- hydrogenated amorphous silicon carbonitride (SiCN:H) with 39% H (modelled as Si36N22C28H54), reaction Si-H + CH3OH → Si-OCH3 + H2 of one molecule with one Si-H bond, at one 1.5 Å bond picked for a low transition state, with the attacked Si bonded to 2 H, 1 N and 1 C, and the leaving H to 1 Si, at the transition state: r2SCAN+rVV10 (remark: the glass is a bond-switching model) net Bader charge of the silicon atom under attack 2.87 e, partial charge (Bader) on the leaving H -0.57 e, Bader charge q of the O from the incoming molecule -1.29 e, net atomic charge of the transferred H from Bader analysis 0.52 e
- organosilica glass (SiCOH) with Si:CH3 = 3:2 (model composition Si₂₇C₁₈O₄₅H₅₄), reaction Si-O + HBr → Si-Br + H-O of one molecule with one Si-O bond, at one 1.63 Å bond picked for a low transition state, with the attacked Si bonded to 3 O and 1 C, and the leaving O to 2 Si at an angle of 140° to the bond, at the transition state: r2SCAN+rVV10 (remark: the glass is a bond-switching model) net Bader charge of the silicon atom under attack 3.00 e, partial charge (Bader) on the leaving O -1.51 e, Bader charge q of the Br from the incoming molecule -0.68 e, net atomic charge of the transferred H from Bader analysis 0.65 e
- hydrogenated amorphous silicon carbide (a-SiC:H, 42 at.% H, Si₄₀C₄₄H₆₀ cell), reaction Si-C + NH3 → Si-NH2 + H-C of one molecule with one Si-C bond, at one 1.91 Å bond picked for a low transition state and for a low product, with the attacked Si bonded to 1 H and 3 C, and the leaving C to 1 H and 3 Si at angles of 101°, 103° and 131° to the bond, at the transition state: r2SCAN+rVV10 (remark: the glass is a bond-switching model) net Bader charge of the silicon atom under attack 2.68 e, partial charge (Bader) on the leaving C -1.83 e, Bader charge q of the N from the incoming molecule -1.43 e, net atomic charge of the transferred H from Bader analysis 0.51 e